Task: estimate the SevenNet-0+D3(BJ) (machine-learned potential) result for MgSn3O4 [I4mm].
Answer: G_VRH 12.81 GPa, aggregate Young's modulus Y (VRH) 34.10 GPa, elastic stiffness constant C11 81.21 GPa, elastic stiffness constant C12 69.95 GPa, elastic stiffness constant C13 6.76 GPa and elastic stiffness constant C33 35.10 GPa

Q: What does r2SCAN give for Ga3AlBAs5 [R3m] (remark: doubtful: the gap is so narrow that the bands may be inverted)?
A: The hole effective mass (harmonic mean over directions) is 0.142 mₑ.